Calculated properties

compound  space group  case  theory  remark  result  experimental value
MgGeP2  R-3m  -  PBEsol  -  density of states within about 0.2 eV of the Fermi level 0.479 states/eV per atom; mean Fermi velocity 5.822 10⁵ m/s  -
MAX-phase CGeTi₂  -  at 6 GPa  r2SCAN  doubtful  density of states within about 0.2 eV of the Fermi level 0.376 states/eV per atom  -
φ-AgIn₂  -  at 4 GPa  PBE  -  density of states within about 0.2 eV of the Fermi level 0.391 states/eV per atom  -
nickeline (NiAs)  P63/mmc  at 10 GPa  WC  -  density of states within about 0.2 eV of the Fermi level 0.500 states/eV per atom  -
PTi  P6₃/mmc, #194  -  PBE  -  density of states within about 0.2 eV of the Fermi level 0.763 states/eV per atom  -
TaCu2Ga  Fm-3m  -  PBEsol  doubtful  density of states within about 0.2 eV of the Fermi level 0.490 states/eV per atom  -
CPZr₂  P3̄m1, #164  -  PBEsol  -  density of states within about 0.2 eV of the Fermi level 0.585 states/eV per atom; mean Fermi velocity 3.184 10⁵ m/s; shear modulus (Hill average) 69.24 GPa; Young's modulus (Hill average) 183.7 GPa; elastic constant C11 297.1 GPa; elastic constant C12 107.5 GPa  -
Ti2YN  P63/mmc  -  LDA  -  density of states within about 0.2 eV of the Fermi level 1.069 states/eV per atom  -
AlB2-type ZrB2  P6/mmm  -  PBEsol  -  density of states within about 0.2 eV of the Fermi level 0.102 states/eV per atom; Drude plasma energy (mean over directions) 4.429 eV; Drude plasma energy (in the basal plane) 4.503 eV; Drude plasma energy (along c) 4.277 eV; resistivity times mean free path, ρλ (mean over directions) 22.96 10⁻¹⁶ Ω m²; resistivity times mean free path, ρλ (in the basal plane) 22.12 10⁻¹⁶ Ω m²  -
B2 RuSc  Pm3̄m, #221  +1% biaxial strain in the (001) plane, other dimensions held  PBE  -  density of states within about 0.2 eV of the Fermi level 0.972 states/eV per atom; mean Fermi velocity 5.011 10⁵ m/s; energy relative to the unstrained cell 3.411 meV/atom; mean in-plane stress, positive in tension 3.147 GPa  -
Al₂CuRh  P4/mmm, #123  -  PBEsol  -  density of states within about 0.2 eV of the Fermi level 0.295 states/eV per atom; mean Fermi velocity 7.133 10⁵ m/s; shear modulus (Hill average) 72.79 GPa; Young's modulus (Hill average) 190.7 GPa; elastic constant C11 228.9 GPa; elastic constant C12 132.7 GPa  -
B₂Co₂La  I4/mmm, #139  -  PBEsol  -  density of states within about 0.2 eV of the Fermi level 0.428 states/eV per atom; Drude plasma energy (mean over directions) 3.918 eV; Drude plasma energy (in the basal plane) 3.603 eV; Drude plasma energy (along c) 4.483 eV; resistivity times mean free path, ρλ (mean over directions) 13.63 10⁻¹⁶ Ω m²; resistivity times mean free path, ρλ (in the basal plane) 15.79 10⁻¹⁶ Ω m²  -
CVW  Pmn2₁, #31  -  revPBE  -  density of states within about 0.2 eV of the Fermi level 0.509 states/eV per atom  -
tetragonal H₂Hf  -  +0.8% biaxial strain in the (001) plane  RPBE  -  density of states within about 0.2 eV of the Fermi level 0.177 states/eV per atom; mean Fermi velocity 4.850 10⁵ m/s; energy relative to the unstrained cell 0.368 meV/atom; mean in-plane stress, positive in tension 1.366 GPa  -
S₂Ti  I4₁/amd, #141  -  TPSS  doubtful  density of states within about 0.2 eV of the Fermi level 0.131 states/eV per atom  -
CdO  Fm3̄m, #225  at 8 GPa  PBE  -  density of states within about 0.2 eV of the Fermi level 0.032 states/eV per atom  -
Cu₂Sb  P4/nmm, #129  -  PBEsol  -  density of states within about 0.2 eV of the Fermi level 0.292 states/eV per atom; shear modulus (Hill average) 43.10 GPa; Young's modulus (Hill average) 114.3 GPa; elastic constant C11 162.6 GPa; elastic constant C12 67.11 GPa; elastic constant C13 86.52 GPa  Young's modulus = 101 GPa (intermetallic grain in 70Bi-20Sb-10Cu solder, nanoindentation)
B33 TiNi  Cmcm  -  PBEsol+SOC  -  density of states within about 0.2 eV of the Fermi level 0.664 states/eV per atom; mean Fermi velocity 2.123 10⁵ m/s  -
IrPt₂Rh  P3m1, #156  on the lattice of IrRhAl2  WC  -  density of states within about 0.2 eV of the Fermi level 1.436 states/eV per atom; mean Fermi velocity 3.247 10⁵ m/s  -
cubic Al₃Zr  -  -  r2SCAN  -  density of states within about 0.2 eV of the Fermi level 0.424 states/eV per atom; mean Fermi velocity 7.552 10⁵ m/s  -
B2 AlRu  -  +4.5% shear strain between [110] and [001]  r2SCAN  -  density of states within about 0.2 eV of the Fermi level 0.753 states/eV per atom; mean Fermi velocity 5.765 10⁵ m/s; Drude plasma energy (mean over directions) 7.974 eV; resistivity times mean free path, ρλ (mean over directions) 5.626 10⁻¹⁶ Ω m²; energy relative to the unstrained cell 11.32 meV/atom; shear stress 6.117 GPa  -
ordered W₀.₇₅Mo₀.₂₅  P4₂/mmc, #131  -  PBEsol  -  density of states within about 0.2 eV of the Fermi level 0.426 states/eV per atom  -
AgCu₂Ti  I4̄m2, #119  -  PBE  -  density of states within about 0.2 eV of the Fermi level 0.854 states/eV per atom; mean Fermi velocity 2.699 10⁵ m/s  -
CaSb₂Zn₂  P3̄m1, #164  at 1 GPa  PBEsol  -  density of states within about 0.2 eV of the Fermi level 0.047 states/eV per atom  -
body-centered cubic Rb  -  at 6 GPa  r2SCAN  -  density of states within about 0.2 eV of the Fermi level 0.920 states/eV per atom; mean Fermi velocity 5.705 10⁵ m/s; Drude plasma energy (mean over directions) 4.196 eV; resistivity times mean free path, ρλ (mean over directions) 16.91 10⁻¹⁶ Ω m²  Rb (Im-3m) at ambient pressure: plasma energy = 3.65 eV (from optical plasma edge, core polarisation neglected)
HfN₄Ti₂Zr  P4mm, #99  on the lattice of ZrTi2NbN4  revPBE  -  density of states within about 0.2 eV of the Fermi level 0.391 states/eV per atom  -
L12 Ga₃Sc  -  -1.5% biaxial strain in the (111) plane  PBE  -  density of states within about 0.2 eV of the Fermi level 0.437 states/eV per atom; energy relative to the unstrained cell 3.818 meV/atom; mean in-plane stress, positive in tension -2.163 GPa  -
Ag₂AlCu  P3m1, #156  -  PBEsol  -  density of states within about 0.2 eV of the Fermi level 0.282 states/eV per atom; mean Fermi velocity 8.578 10⁵ m/s; shear modulus (Hill average) 37.80 GPa; Young's modulus (Hill average) 102.7 GPa; elastic constant C11 166.4 GPa; elastic constant C12 101.8 GPa  -
Pt₂Sc  Fd3̄m, #227  on the lattice of ScNi2  PBEsol  -  density of states within about 0.2 eV of the Fermi level 0.748 states/eV per atom  -
delta′-NbN  P63/mmc  -  WC  -  density of states within about 0.2 eV of the Fermi level 0.202 states/eV per atom; mean Fermi velocity 4.710 10⁵ m/s  -
hcp Cd  P63/mmc  -  LDA  -  density of states within about 0.2 eV of the Fermi level 0.222 states/eV per atom; mean Fermi velocity 14.07 10⁵ m/s; Drude plasma energy (mean over directions) 7.997 eV; Drude plasma energy (in the basal plane) 7.785 eV; Drude plasma energy (along c) 8.405 eV; resistivity times mean free path, ρλ (mean over directions) 12.11 10⁻¹⁶ Ω m²  -
Ti2WAl5  P4/mmm  -  RPBE  -  density of states within about 0.2 eV of the Fermi level 0.556 states/eV per atom  -